Computed values

compound; space group; case; theory; result; measured
HfTaS2Se2; C2/m, monoclinic; biaxial ε∥ = -1.5%, (100) plane; r2SCAN+D3(BJ); "lattice parameter a 13.60 angstrom; lattice parameter b 3.478 angstrom; length of lattice vector c 6.056 angstrom; density ρ 7.422 g/cm³; average distance from each atom to its closest neighbor 2.519 angstrom; shortest S nearest-neighbour distance 2.475 angstrom"; -
CoNi; Pmma, orthorhombic; pressure: 10 GPa; DFT (r2SCAN); "average DOS within approximately ±0.2 eV of the Fermi level 0.641 states/eV per atom; ⟨vF⟩ 3.885 10⁵ m/s; spin polarisation near the Fermi level -60.19 %; maximum spin magnetic moment on a single atom 1.991 μB; mL (most magnetic element) 0.072 μB"; CoNi (Fm-3m) at ambient pressure: ordered moment 1.8 μB (for Co, neutron diffraction)